Q: What does r2SCAN+rVV10 give for the band of the bend of OH bonded to Si (mixed with the Si-O stretch of OH bonded to Si; 2 modes per cell) at the reacting site after the step O-MoCl4* + H2O → O-MoCl3(OH)* + HCl (earlier: MoCl5 binds at O-H and loses Cl as HCl) on α-cristobalite SiO$_{2}$(101) slab bearing 4.9 single silanols (≡Si-OH) per square nanometer of surface (slab model with a cell area of 1.6 nm²) (remark: the product may have lower forms)?
A: The assigned motion's contribution to the vibrational band is 51 %.

Task: estimate the r2SCAN+rVV10 result for the band of the rock of CH3 bonded to N (the highest in wavenumber of 3 such; one mode per cell) at the reacting site after the step SiMe3(NMe2) → SiMe3* + NMe2* on W(110) covered by half a monolayer of O in 3-fold hollow sites with (2×1) periodicity (slab model with a cell area of 1.1 nm²) (remark: the product may have lower forms).
Answer: assigned motion's contribution to the vibrational band 74 %